First-principles data

crystal  system  functional  remark  mean reaction energy between zero coverage and this coverage [eV]
F-exchanged Si(111):Cl (one Cl per top Si atom) with 0.9 Cl per nm² converted to F  reaction Cl(surface) + HF(g) → F(surface) + HCl(g), simulation cell with a 1.15 nm² cross-section parallel to the surface  RPBE//r2SCAN+rVV10  r2SCAN+rVV10 missed its lab check on metals  -0.34